compound & symmetry & theory & remark & ΔE$_{f}$ [eV/atom] \\
\hline
Sr2YInTe4 & P2/m & PET-OMat-S (machine-learned potential) & - & -1.32 \\
CoNiCu & P3m1 & RPA@PBEsol & doubtful: it includes the strain energy of another functional's geometry & 0.03 \\
HfMnIr & Imma & BLYP & doubtful: it includes the strain energy of another functional's geometry & -0.63 \\
LiAuZn$_{2}$Ge & I4mm & HSE & - & -0.15 \\